First-principles data

formula; space group; case; theory; remark; result
hexagonal ruthenium; P6_3/mmc; solute element Si at the (0001)-oriented free surface, close-packed B step with a triangular microfacet, on unreconstructed stepped (01-19) with terraces averaging 10.5 Å wide between alternating A- and B-type steps, one Si atom every 8.1 Å along the step direction, adsorbed in a terrace fcc hollow; GGA-PBEsol; "not checked against measurements; on a coarse k-mesh"; E − E(adatom at its most stable terrace site) 0.32 eV
interstitial H near the a-Al2O3/a-In3GaZn2O8 interface; -; 3.2 Å from interface 1 in a-Al2O3, bonded to 1 O for q = +1 and to 3 Al for q = -1; HSE06 hybrid DFT; one site in one model; "net spin magnetic moment in charge state +1 0.00 Bohr magnetons; distance from the H atom to its nearest bonded neighbor, O, in the +1 charge state 0.970 Å; net atomic charge on the H atom from IAO population analysis, charge state +1 0.41 e"
AlH(CH3)F(ads) → AlHF(ads) + CH3(ads) on γ-TiAl(110) with Al termination; -; -; RPBE//rev-vdW-DF2; -; "activation energy from the adsorbed reactant 0.77 eV; apparent activation barrier, referenced to the gas-phase reactant -0.49 eV"
hexagonal gallium nitride; -; ruthenium substitutional on gallium (Ru_Ga), total magnetic moment 0 μB for q = +1 and 1 μB for q = 0; r2SCAN meta-GGA; -; "mass-weighted atomic displacement between the relaxed +1 and 0 charge states 1.51 amu^½ Å; max. atomic displacement, +1/0 0.14 Å"